Computed values

monoclinic Hf2Zr6C5O4 (C2/m), (3 1 1) surface; r2SCAN; surface energy γ 1.48 J/m^2
monoclinic Ca3TeO6 (P21/c), (1 0 0) surface; r2SCAN; surface energy γ 1.41 J/m^2
TiNbRh2 (I4/mmm), (102) surface; r2SCAN; surface energy γ 2.28 J/m^2
tetragonal Mo3B2 (P4/mbm), (3 0 1) surface; r2SCAN; surface energy γ 3.10 J/m^2
Ag4In4(TeO4)(SO4)7 (Cm), (20-1) surface; r2SCAN; surface energy γ 0.39 J/m^2
triclinic Mg11Zn4TiS16 (P1), (1 -1 1) surface; r2SCAN; surface energy γ 0.61 J/m^2
triclinic ordered RuSn0.25Ge0.5Si0.25 (P1), (2 -1 0) surface; r2SCAN; surface energy γ 1.74 J/m^2
orthorhombic ordered Ta0.5Nb0.5 (Cmmm), (3 1 0) surface; r2SCAN; surface energy γ 2.64 J/m^2
D022 HfGa3 (I4/mmm), (1 1 0) surface; r2SCAN; surface energy γ 1.53 J/m^2
orthorhombic AgBi2O2(PO4) (Pna21), (3 1 0) surface; r2SCAN+rVV10; surface energy γ 0.70 J/m^2
triclinic LiGdHg10Se4S8 (P1), (1 -1 0) surface; r2SCAN+rVV10; surface energy γ 0.38 J/m^2
hexagonal Rb2Na (P63/mmc), (10-10) surface, another cut; r2SCAN+rVV10; surface energy γ 0.09 J/m^2
monoclinic Na10LiAl11O22 (Cm), (1 5 0) surface; r2SCAN (remark: may be polar); surface energy γ 1.43 J/m^2
triclinic ZrNb2Cl6 (P-1), (1 -1 1) surface; r2SCAN+rVV10; surface energy γ 0.32 J/m^2
orthorhombic SrGa2SeS3 (Fddd), (1 0 0) surface; r2SCAN; surface energy γ 0.52 J/m^2
cubic Cu6ZnO8 (Fm-3m), (1 1 0) surface; r2SCAN; surface energy γ 0.94 J/m^2